Computed values

Crystal  Symmetry  Case  Method  Remark  Result
2H-AlN  -  Ti-for-Al substitution paired with a Be-for-Al substitution, charge +1, Cs symmetry, atom: the defect's Be, with 3 N as neighbours  DFT (r2SCAN)  -  single-atom spring constant k_max along the stiffest direction with all other atoms clamped 14.8 eV/Å²; on-site force constant along the intermediate principal axis (all other atoms fixed) 11.4 eV/Å²; smallest eigenvalue of the on-site force-constant matrix with all other atoms held fixed 6.77 eV/Å²
short-circuited WN(0001)/Al0.86B0.14N(0001)/WN(0001) capacitor with a wurtzite film and W-terminated electrodes  -  8 cation planes thick, ordered alloy with zigzag chains of the rarer cation, NiAs-type WN strained to fit the film, single domain, planes counted from the interface that the polarization points away from  r²SCAN+rVV10  not checked against measurements; the electrode is strained by up to 5.5%; an interface reacted  out-of-plane polar cation–anion displacement in cation layer 1 0.61 Å; out-of-plane polar cation–anion displacement in cation layer 2 0.56 Å; out-of-plane polar cation–anion displacement in cation layer 3 0.56 Å; out-of-plane polar cation–anion displacement in cation layer 4 0.56 Å; out-of-plane polar cation–anion displacement in cation layer 5 0.56 Å; out-of-plane polar cation–anion displacement in cation layer 6 0.57 Å
1T-HfS2  -  Bi-for-S substitution  r²SCAN+rVV10  -  Bader charge of the Bi atom in charge state +5 1.43 e; Bader charge of the Bi atom in charge state +4 1.17 e; Bader charge of the Bi atom in charge state +3 0.85 e; Bader charge of the Bi atom in charge state +1 -0.03 e; Bader charge of the Bi atom in charge state 0 -0.37 e; Bader charge of the Bi atom in charge state -1 -0.69 e
amorphous GeSe  -  reaction Ge-Se + HF → Ge-F + H-Se of one molecule with one Ge-Se bond, mean over 3 typical bonds  PBE0-D3(BJ) on r²SCAN+rVV10 geometries  the same calculation in r2SCAN+rVV10 missed its lab check on reaction energies; a learned potential made the glass; many such bonds gave no path; at some sites the attacked bond doesn't fully break  energy change on reaction, starting from the free gas and the gas-free glass (negative when favoured) 0.76 eV
alpha-Al2O3  R-3c  La on Al's site next to Mg on Al's site, charge 0, spin 1/2, about C1 symmetry, nucleus: Mg with 6 O at 1.89 to 2.27 Å, part of the defect, 2.27 Å from the atom with the most spin  r²SCAN on HSE06 geometries  the sign means little, as η is near 1  CQ(²⁵Mg) 8.86 MHz
Cl on O's site in amorphous In-Zn oxide (In:Zn = 1:3)  -  at an O site originally bonded to Zn at 2.02 Å, In at 2.11 Å, In at 2.11 Å, In at 2.45 Å  DD-PBE0  a learned potential made the glass; not checked against measurements; one site in one model  Fermi level, counted upwards from the conduction band minimum, at which the ion takes two electrons and parts into a neutral O vacancy and a distant ion (charge +1) 0.42 eV
β-Ga2O3  C2/m, no. 12  S-for-O substitution, charge +1, spin 1/2, on the O site with 3 Ga at a mean 1.91 Å, about C1 symmetry, nucleus: O with 3 Ga at 1.87 to 2.06 Å, 2.54 Å from the atom with the most spin  hybrid DFT (HSE06)  this charge is never the stable one  ¹⁷O Fermi contact term -75.4 MHz; ¹⁷O anisotropic hfi parameter (A∥ − a)/2 -42.7 MHz; ¹⁷O quadrupole coupling constant 3.93 MHz; EFG asymmetry (Vxx − Vyy)/Vzz 0.61; atomic spin population (Voronoi partitioning) 0.259 electrons; site-projected net spin of s character (PAW sphere) 0.011 electrons
In-Zn-O in the amorphous phase (In:Zn at. ratio 1:2)  -  hydroxyl's H at interstitial H (charge -1; with two electrons trapped on metals)  LAK on r²SCAN geometries  such values missed their lab check, which had only other elements; a learned potential made the glass; most sites may ionize in a larger cell; most sites include a lasting rearrangement of the glass; most sites are probably less stable than at charge +1  average absolute value of C_Q(²H) across 29 sites 0.246 MHz; ²H nuclear quadrupole coupling constant C_Q (absolute value, minimum over 29 sites) 0.134 MHz; largest absolute ²H quadrupole coupling constant C_Q among 29 sites 0.320 MHz; 1σ spread in the magnitude of C_Q(²H) across 29 sites 0.049 MHz; ²H C_Q magnitude (mean of the 5 sites on O bonded to 2 In and 1 Zn) 0.205 MHz; ²H C_Q magnitude (mean of the 4 sites on O bonded to 1 In and 1 Zn) 0.260 MHz
the reaction Ir(MeCp)(cod)* + O* → Ir(cyclo[CCH2CH2CHCHCH2CH2CH])(MeCp)* + OH* on Ir(100)  -  cod: 1,5-cyclooctadiene  harmonic transition-state theory on RPBE//rev-vdW-DF2  a lower path, on which other bonds change too, may exist  log10 k_fwd (s⁻¹ per site, unit coverages) at 200 °C 4.1; log10 k_fwd (s⁻¹ per site, unit coverages) at 300 °C 5.6; log10 k_fwd (s⁻¹ per site, unit coverages) at 400 °C 6.7
TiC  Fm-3m, no. 225  vacancy-mediated Fe diffusion, substitutional on the C site, paired with V_C  optB86b-vdW on r²SCAN geometries  not checked against measurements  vacancy–solute binding energy, positive for attraction 0.13 eV
clean rhodium (111) surface  -  ordered monolayer of the phosphonic acid C8H19O3P (R-PO(OH)2 → RPO3H* + ½ H2, R = octyl), 4.6 × 10¹⁴ molecules/cm², 2 per cell  BEEF-vdW on rev-vdW-DF2 geometries  this kind of calculation missed its lab check; such changes were mostly too negative  Φ_coated − Φ_uncoated -1.35 eV
Ni2Si  Pnma, no. 62  Zn-for-Si substitution  PBEsol on r²SCAN geometries  not checked against measurements  defect formation energy of dissolved Zn, chemical potentials fixed by bulk Zn and bulk Si 1.00 eV
a regular Ga-O bond near the interface of HfO2 on GaN(0001)  -  0.0 Å into the GaN from interface 1, the Ga face, (0001), of GaN against HfO2, total charge 0, reaction: among the atoms of Ga-O + H2, a step that breaks O-Hf, O-Hf, Hf-O, Hf-O, Hf-H, Hf-O, O-Hf and H-H and forms O-H, O-Hf, Hf-O, O-Hf, Hf-O, Hf-O, Hf-H and Hf-O  DFT (r2SCAN)  one path at one site in one model; may include a change elsewhere in the stack; not checked against measurements  energy of the initial state with respect to the neutral site plus free H2 0.98 eV; final-state energy on the reaction path, measured from the unreacted neutral site and isolated H2 0.88 eV
N vacancy with added Cl near the interface of SiO2 on the polar faces of GaN  -  interface 1 (SiO2 on Ga-polar GaN(0001)), 1.3 Å into the GaN  HISS  one site in one model; the defect moves or rebonds away from this site; includes a wider rearrangement of the stack; a lower state of another sort isn't counted; its rebonding leaves an atom further out short of a bond; not checked against measurements  binding energy relative to an isolated Cl atom (positive if bound) with the Fermi level at the valence band maximum of GaN 0.18 eV; energy released on binding a free Cl atom with the Fermi level in the middle of the GaN band gap 2.21 eV
Al3Ni  Pnma, no. 62  off-center C on the Al site, Al(8d) site  DFT (r2SCAN)  another form has nearly the same energy  point-defect relaxation volume from a 192-site supercell calculation -6.2 Å^3; Δr(C), displacement of the defect atom from the site centre 1.44 Å
dehydrated a-SiO2 (strained, exposed Si sites, 1.4 free OH nm⁻²)  -  C atom (bonded to 3 H and O; C-O 1.48 Å) of intact adsorbed SiPh(OMe)3, surface coverage 0.69 nm⁻²  HSE06 ΔSCF on r²SCAN+rVV10 geometries  not checked against measurements; one small patch, and a learned potential made the glass; the surface is metastable, as it has a lower form; at best metastable, as a reacted form is lower  core-level C 1s binding-energy shift (relative to C bonded to 3 H and O in gaseous SiPh(OMe)3, 1.42 Å from its heavy neighbour) 0.86 eV
an O vacancy near the interface of SiO2 on Si3N4 (model 2)  -  5.4 Å into the amorphous SiO2 from interface 1, at a site bonded to 2 Si, Fermi level at the VBM of amorphous Si3N4, against O2 molecules  hybrid DFT (HSE06)  one site in one model; the carrier is trapped on other atoms nearby; its rebonding leaves an atom further out short of a bond; not checked against measurements  formation energy (q = +1) 5.42 eV
HfZrO4  Pc, no. 7  Sb-for-Hf substitution, total spin moment of 1 μB in the 0 charge state and 0 μB in the -1 charge state  hybrid DFT (HSE06)  one charge is never the lowest (negative U); such values missed their lab check  relaxation energy in charge state 0, from the equilibrium geometry of charge state -1 1.13 eV; Huang–Rhys factor on the q = 0 potential energy surface, starting from the q = -1 structure 24; effective vibrational energy ħΩ of the charge 0 state along the 0/-1 configuration coordinate 42 meV; relaxation energy in charge state -1, from the equilibrium geometry of charge state 0 1.19 eV; Huang–Rhys factor on the q = -1 potential energy surface, starting from the q = 0 structure 26; effective vibrational energy ħΩ of the charge -1 state along the 0/-1 configuration coordinate 40 meV
pristine RuAl(110)  -  ordered monolayer of the thiol C11H24OS (R-SH → RS* + ½ H2, R = 11-hydroxyundecyl), 3.19 × 10¹⁴ molecules/cm², 2 per cell  rev-vdW-DF2  this kind of calculation missed its lab check; r2SCAN+rVV10's magnetism here may be an artefact; such changes were mostly too negative  Φ_coated − Φ_uncoated -1.14 eV
SrTiO3 glass  -  reaction Ti-O + H2 → Ti-H + H-O of one molecule with one Ti-O bond, for one 1.98 Å Ti–O bond chosen for a low-energy transition state, attacked Ti bonded to 5 O, leaving O bonded to 3 Ti and 1 Sr at 96°, 107° and 156° to that bond  r²SCAN on r²SCAN+rVV10 geometries  not checked against measurements; a learned potential made the glass; other bonds change too; the search is unsure in glasses with a metal  energy of the molecular precursor state relative to the gas-phase molecule plus the empty glass 0.41 eV
(0001) face of beta-Si3N4 carrying 6.0 NH2 sites and 6.0 NH sites per nm²  -  band of the antisymmetric Si-N stretch of NH bonded to two Si (mixed with the bend of NH bonded to two Si; 9 modes per cell), computational cell 1.5 nm² in area  rev-vdW-DF2  -  d_avg of the bonds involved in the stretching mode 1.718 Å
near-interface interstitial H atom in the Al2SiO5-on-GaN(0001) stack  -  Ga-polar (0001) GaN/Al2SiO5 interface #1, site 1.8 Å into GaN, 1-fold coordinated to N at q = +1, 1-fold to Ga at q = -1  TASK  one site in one model; its depth differs with its charge; the same calculation in HSE06 missed its lab check  ε(+1/-1) − E_VBM, GaN 2.13 eV
zinc-blende CdTe  -  Bi-for-Te substitution  r²SCAN+rVV10  -  nearest-neighbour distance dNN of Bi (neighbour: Cd), charge 0 2.80 Å; distance of the Bi atom from the lattice site, charge 0 0.08 Å
the gas-phase ligand exchange B(CH3)3 + Si(CH3)3(N(CH3)2) → B(CH3)2(N(CH3)2) + Si(CH3)4  -  -  transition-state theory with Eckart tunneling on r²SCAN-D4//ωB97X-D3(BJ)  not checked against measurements  log10 rate constant (cm3 molecule-1 s-1, 100 °C, high-P limit) -37.8; log10 rate constant (cm3 molecule-1 s-1, 200 °C, high-P limit) -33.4; log10 rate constant (cm3 molecule-1 s-1, 300 °C, high-P limit) -30.5; log10 rate constant (cm3 molecule-1 s-1, 400 °C, high-P limit) -28.4